The recoil ejection of TiO from the surface of initially bare TiN(100), then modified (N replaced by O: 2.8 per nm²) (kick along the outward normal to the group TiO as a whole with ligands that it shared with its neighbours, which has 3 Ti-N, 1 Ti-O and 4 O-Ti bonds to the surface and whose Ti lies 0.22 Å below the highest atom, 0.71 nm² cell at 0 K, one trajectory after a recoil of 11.07 eV) was studied in r²SCAN molecular dynamics, where its outward z-displacement of TiO at time 103.59 fs equals 3.56 Å and its outward z-displacement of TiO at time 128.36 fs equals 4.02 Å.